Compound & Symmetry & expt. & Functional & Remark & Highest polar longitudinal optical phonon frequency [cm-1] \\
\hline
burnt lime (CaO) & Pm-3m & CaO (Fm-3m): zone-centre LO phonon = 577 cm⁻¹ & r2SCAN & - & 540 \\
Ga2ZnSeS3 & P1 & - & r2SCAN & - & 387 \\
CoCuAs2O7 & P1 & - & r2SCAN+U and HSE06 & - & 989 \\
VNb6Rb2Cl18 & R-3 & - & r2SCAN+U and HSE06 & - & 350 \\
InGeTe3 & R-3 & - & r2SCAN and r2SCAN+rVV10 & - & 240 \\
arsenopyrite-type RuSbS & - & - & r2SCAN & - & 411 \\
Ba3AsN & C2/m & - & r2SCAN and r2SCAN+rVV10 & has imaginary modes & 466 \\
Li3TaO4 & P2/c & - & r2SCAN & - & 830 \\